Simulation summary

PBEsol+DMFT predicts that Ba2CoSi2O7 [P-42_1m] has a largest persistent d-electron local moment in the paramagnet of 2.884 μ_B and a maximum instantaneous local moment of a d shell of 2.905 μ_B.

r2SCAN+D3(BJ)-ATM gives the (11-20) facet of V3PO7 [R3m] (film 8.0 angstroms in thickness) a magnetic moment of 0.55 μB/atom.

MACE-MPA-0 (machine-learned potential) predicts that neutral antisite Na on the Ag sublattice in Na4Ag2PSb [Amm2] (pure-element reservoirs, 32-atom supercell) has an E_form of 0.39 eV.

AM05 predicts that HfNb2MoC4 [C2/m] (remark: doubtful: it includes the strain energy of another functional's geometry) has a ΔHf of -0.57 eV/atom.

HSEsol predicts that a (010) slab of GaAl2N3 (slab thickness ca. 14 Å, Miller indices {110} in the underlying cubic lattice, Sc substitution at the outermost Al positions) has a theoretical minimum direct energy gap of 3.256 eV.

HSE06 hybrid DFT gives Zr substituting for Ta in KGeTaS5 [P-1] (1 out of 6) a theoretical widest gap in the density of states around EF of 1.800 eV and a theoretical energy gap between occupied and unoccupied states of 0.000 eV.

r2SCAN meta-GGA predicts that the (110) facet of Sc4Ni5Zn [P4/mmm] (film 4.4 angstroms in thickness) (remark: doubtful) has a density of states N(E) averaged over approximately EF ± 0.2 eV of 0.707 states/eV per atom.

PET-OMAD-S (machine-learned potential) predicts that the (010) facet of Sr5N2S2 [C2/m] (film 7.3 angstroms in thickness) has a surface energy σ of 0.63 J m⁻².

DFT (PBEsol) gives Si substituting for Ga in Sr5Ga2Bi [Fmmm] (1 out of 8) an energy of substitution of -0.35 eV.

r2SCAN meta-GGA gives Br substituting for F (site 2 of 6) in Ba2TiOF6 [Cc] (1 in 24) (remark: doubtful: it includes the strain energy of another functional's geometry) an energy of substitution of 3.60 eV.

HSE06 hybrid DFT predicts that the (010) facet of BaCu2Al [Pmmn] (film 13.9 angstroms in thickness) has an E_vac − EF of 3.30 eV.

rSCAN predicts that Rb3KSn2I12 [P1] (remark: doubtful: it includes the strain energy of another functional's geometry) has an enthalpy of mixing ΔH_mix from the P21/c end members K2SnI6 and Rb2SnI6 of 1.149 meV/atom.

DFT (PBEsol) predicts that Al substituting for Pt in BaSrPt [F-43m] (1 out of 8) (remark: doubtful) has an energy of substitution of 2.25 eV.

HISS predicts that the (010) facet of Ge5Si [P2_1/m] (d_slab = 8.0 Å, hydrogen termination) has a theoretical E_gap of 2.06 eV.

TASK predicts that a sheet of ZrSe2Cl2 [C2/m] (2 layers) has a theoretical minimum direct energy gap of 2.077 eV.

MS2 gives Si substituting for Ga (site 1 of 2) in Ga3AlAs4 [P-4m2] (doped with 16.7% silicon) a theoretical widest gap in the density of states around EF of 1.073 eV and a theoretical energy gap between occupied and unoccupied states of 0.000 eV. As measured, Ga0.75Al0.25As (alloy, F-43m) has a band gap of 1.81 eV (film, 300 K, direct, reflectivity).